{"compound": "PdCu₂Al intermetallic", "space_group": "P4/mmm", "method": "MACE-MPA-0 (machine-learned potential)", "shear modulus (VRH average) [GPa]": 51.08, "Hill-averaged Young's modulus [GPa]": 137.3, "elastic stiffness c11 [GPa]": 174.0, "elastic stiffness c12 [GPa]": 148.9, "elastic stiffness c13 [GPa]": 116.2, "elastic stiffness c33 [GPa]": 208.6}
{"compound": "Sn4C2AsSe", "space_group": "P-6m2", "method": "DFT-LDA", "density of states within about 0.2 eV of the Fermi energy [states/eV per atom]": 0.241}
{"compound": "BaSiO3", "space_group": "R-3m", "system": "+0.75% biaxial strain in the (0001) plane", "method": "rigid-ion Morse (force field)", "elastic strain energy [meV/atom]": 1.355, "mean in-plane stress (negative in compression) [GPa]": 2.310}
{"compound": "LiSc₄Co₂ intermetallic", "space_group": "R-3m", "method": "PBEsol+DMFT", "computed bandgap energy [eV]": 0.00}
{"compound": "cesium potassium rhodium fluoride (CsKRhF₆)", "space_group": "P3m1", "method": "HSE", "highest spin moment of any atom [μB]": 0.806}
{"compound": "CrB-type NbB", "space_group": "Cmcm", "system": "-1% uniaxial strain along [100]", "method": "r²SCAN", "longest Nb bond length in the first coordination shell [angstrom]": 2.597, "mean strain normal to the load axis [%]": 0.231}
{"compound": "Mn₂Cu₃ intermetallic", "space_group": "I4/mmm", "method": "GGA-PBEsol", "remark": "not the ground state", "volume [Å³/atom]": 12.3}
{"compound": "AlPSnS", "space_group": "P3m1", "method": "HSE06+D3", "bulk modulus B [GPa]": 29}